DFT results

Q: What does DFT (r2SCAN) give for CsLiCl2 in C2/c, no. 15?
A: The magnetization M is 0.00 μB/atom.

Q: What does r²SCAN0 give for Sr3Ga2O6 in R-3, no. 148?
A: The magnetization M is 0.00 μB/atom.

Q: What does DFT (r2SCAN) give for Zr3Cu3C in Fd-3m, no. 227?
A: The magnetization M is 0.00 μB/atom.

Task: estimate the r²SCAN+rVV10 result for ZrAs2 in Pnma, no. 62.
Answer: magnetization M 0.00 μB/atom

Task: estimate the DFT (r2SCAN) result for La2MgIr2 in C2/c.
Answer: magnetization M 0.00 μB/atom

Task: estimate the DFT (r2SCAN) result for VCo2Pd in R-3m, no. 166.
Answer: magnetization M 0.28 μB/atom

Task: estimate the DFT (r2SCAN) result for Cu4MnSe4 in P-43m.
Answer: magnetization M 0.00 μB/atom

Task: estimate the hybrid DFT (HSE06) result for Os2Si3 in P-4c2, no. 116.
Answer: magnetization M 0.00 μB/atom

Task: estimate the DFT (r2SCAN) result for B11 TiAg in P4/nmm, no. 129.
Answer: magnetization M 0.00 μB/atom

Task: estimate the r²SCAN+rVV10 result for Mg2In2Te5 in P-3m1, no. 164.
Answer: magnetization M 0.00 μB/atom

Q: What does r²SCAN+rVV10 give for Magnéli phase V5O9?
A: The magnetization M is 0.50 μB/atom.

Task: estimate the DFT (r2SCAN) result for CrVO4-type VPO4 in Cmcm, no. 63.
Answer: magnetization M 0.00 μB/atom